DFT results

Ba4SiGeO8 (Pmn21) was studied in PBEsol (remark: doubtful), where its harmonic mean of the directional hole effective masses equals 3.157 m_e.
Within BEEF-vdW, Ca1 S1 (#194) ([11-20] axis strained uniaxially by +0.5%) is found to have a strain energy of 0.131 meV atom⁻¹ and a tension-positive uniaxial stress of 0.426 GPa.